DFT results

Task: estimate the PBEsol result for a neutral C vacancy in zirconium gold carbide Zr2AuC (space group P63/mmc) (32-atom simulation cell).
Answer: density of states within about 0.4 eV of the Fermi energy 0.710 states/eV per atom